{"formula": "Ru2As3", "sg": "C2/m, #12", "xc": "r²SCAN", "computed band gap [eV]": 0.00}